DFT results

Formula & Space group & Method & Calculated band gap [eV] \\
\hline
orthorhombic TiSi4C5 & No. 44 & DD-r2SCANH & 2.17 \\